DFT results

compound & system & method & remark & transition level below conduction band (+1/-1) [eV] \\
\hline
N_O defect in melt-quenched amorphous InGaZnO$_4$ (quench rate: 270 K/ps) & site-averaged & r²SCAN & a learned potential made the glass; not checked against measurements, and a related check on crystals missed; the RPA puts such levels lower in energy & 0.67 \\